TaN (space group Fm-3m, #225), O randomly substituted for N, 6% of N sites, equivalent to 2.9 per 100 total lattice sites, no thermal vibrations, isotropic average / LDA + Kubo-Greenwood on PBEsol geometries (remark: not checked against measurements; unreliable and perhaps mostly an artifact, as the method gives even the perfect crystal a sizable resistivity; the perfect host distorts too; part may come from the host's own distortion) / residual resistivity ρ0: 35.9 μΩ-cm / ρ_res/c (c = defect concentration): 12 μΩ cm per % of sites
glassy InGaZnO4, Zn atom (bonded to 5 O; to 4 O without the defect; 2.65 Å from the defect) at interstitial H (charge -1; as a hydroxyl; nearest metals Zn at 2.1 Å, Ga at 2.4 Å, In at 2.5 Å, Zn at 2.6 Å and Zn at 2.7 Å) / HSE06 on r²SCAN geometries (remark: such values missed their lab check; a learned potential made the glass; metals trap two of the electrons, and in HSE06 such forms are almost never as stable as charge +1; includes a lasting rearrangement of the glass) / C_Q(⁶⁷Zn): -16.0 MHz